Calculated properties

Q: What does HISS give for Mg2CdZnO4 (space group P3m1) (+2.4% biaxial strain in the (0001) plane)?
A: The average electron effective mass is 0.40 m_e.

Q: What does GLLB-SC give for tetragonal SiGeO₄ (space group I4̄, no. 82) ([100]–[001] shear strain: +3.6%)?
A: The average electron effective mass is 0.61 m_e.